[r2SCAN+U] Ca4VO5 (space group I4/m), neutral V vacancy: change of the net moment by a vacancy = 1 μB
[r²SCAN] CaCdO5Te (space group #5), neutral oxygen vacancy: change of the net moment by a vacancy = 0.00 μB
[r2SCAN+rVV10] As4Ca8Cd3MgTe6 (space group #164), neutral tellurium vacancy: change of the net moment by a vacancy = 0.00 μB
[r2SCAN+rVV10] Mo6S2Se6Th (space group #148), neutral selenium vacancy: change of the net moment by a vacancy = 0.00 μB
[r²SCAN] Y2Zn4HfO4S5 (space group P-4m2), neutral O vacancy: change of the net moment by a vacancy = 0.00 μB
[r²SCAN] ordered Ba0.2Ca0.8S (space group #139), neutral sulfur vacancy: change of the net moment by a vacancy = 0.00 μB
[HSE] In2Si2O7 (space group C2/m), neutral O vacancy: change of the net moment by a vacancy = 0.00 μB
[r²SCAN] L12 Pt3In (space group Pm-3m), neutral Pt vacancy: change of the net moment by a vacancy = 0.00 μB